First-principles data

- polar orthorhombic (Pca21) ZrO2 with Gd on 6.25% of the cation sites, Ga on 6.25% of the cation sites and compensating vacancies on 3.12% of the O sites, stress-free, one quasi-random Zr28Gd2Ga2O62 cell: PBEsol (remark: not checked against measurements; uncertain, as one strain is very soft) B$_{VRH}$ 181 GPa, arithmetic mean of the Voigt and Reuss shear moduli 74 GPa
- polar o-phase (Pca21) HfO$_{2}$ containing uncompensated O vacancies at a site concentration of 3.12%, fully relaxed Hf$_{32}$O$_{62}$ supercell: LDA (remark: not checked against measurements) B$_{VRH}$ 227 GPa, arithmetic mean of the Voigt and Reuss shear moduli 117 GPa
- tetragonal ZrO$_{2}$ (P42/nmc) whose cation sites are 12.5% Al and 6.25% Ge and whose O sites are 3.12% vacant for charge compensation, no applied stress, one SQS realization with cell contents Zr$_{26}$Al$_{4}$Ge$_{2}$O$_{62}$: r2SCAN+rVV10 (remark: not checked against measurements; the tetragonal cell is distorted, and is tetragonal only on average) B$_{VRH}$ 183 GPa, arithmetic mean of the Voigt and Reuss shear moduli 60 GPa
- polar orthorhombic (Pca21) ZrO$_{2}$ with Gd on 3.12% of the cation sites and Nb on 3.12% of the cation sites, no applied stress, one SQS realization with cell contents Zr$_{30}$GdNbO$_{64}$: PBEsol (remark: not checked against measurements) B$_{VRH}$ 202 GPa, arithmetic mean of the Voigt and Reuss shear moduli 101 GPa